Simulation summary

crystal; space group; functional; mean ε_∞
GaBi3O6; #36; r²SCAN; 5.62